ZnSnAsP (I212121), P vacancy | r²SCAN with HSE06 band edges (remark: further charges may be stable) | number of unpaired electrons (q = 0): 1 | number of unpaired electrons (q = -1): 0.00
Ba2YGaTe5 (Cmc21), Mg-for-Y substitution (Mg(Y)) | r²SCAN+rVV10 with HSE06 band edges | (-1/0) acceptor level above the valence band: 0.24 eV | (-1/0) acceptor level below the conduction band: 0.84 eV
aluminum niobate (P2/c), (0 1 1) slab, outermost layer O, subsurface Al | DFT (r2SCAN) | surface energy σ: 1.24 J m-2
beryllium diphosphide (P41212), (0 0 1) slab, outermost layer BeP, subsurface 2 P | DFT (r2SCAN) | change in distance of the outermost Be atoms from the slab midplane on relaxation: -0.38 Å | change in distance of the outermost P atoms from the slab midplane on relaxation: 0.14 Å
MgBeSn2P4 (I-4), Al-for-Mg substitution (Al(Mg)) | hybrid DFT (HSE06) | (0/+1) donor level above the valence band: 1.85 eV | (0/+1) donor level below the conduction band: 0.03 eV
Ti2Ni2Ir2ZnAl (P-4m2), (0 0 1) slab, outermost layer NiIr, subsurface TiAl | DFT (r2SCAN) | workfunction: 4.65 eV
La(CN2)F (Cmcm), (1 1 0) slab, outermost layer F, subsurface La | DFT (r2SCAN) | directionally averaged tensile surface stress: 1.1 N/m
boron nitride (P63/mmc), N-on-B antisite (N(B)) | hybrid DFT (HSE06) (remark: further charges may be stable; The perfect crystal gains by a distortion that a defect or a carrier set off in another calculation, so it is probably unstable at 0 K, and these numbers are for the undistorted form) | (0/+1) donor level above the valence band: 1.46 eV | (0/+1) donor level below the conduction band: 3.30 eV
Ca2VO4Cl (Pbcm), V on Ca's site, site 4d at 0.36 0.53 0.25 | r²SCAN with HSE06 band edges | free-to-bound emission linewidth at room temperature (hole capture in charge state 0): 0.63 eV
cuprite cuprous oxide, neutral O vacancy defect (Vac(O)), q=0 | RPA+ on r²SCAN's orbitals (remark: this method missed its lab check) | formation energy with respect to 1/2 O2 in the gas phase: 2.49 eV
eitelite Na2Mg(CO3)2, (01-15) slab, outermost layer O, subsurface O and O | DFT (r2SCAN) | surface energy σ: 0.46 J m-2
Dy3CuGeSe7 (P63), small electron polaron | DFT (r2SCAN) (remark: no self-trapped carrier was found) | energy gain upon self-trapping: 0.00 eV